{"formula": "GaInTi6O2", "sg": "Amm2, #38", "xc": "DFT-r2SCAN", "formation enthalpy [eV atom⁻¹]": -1.37}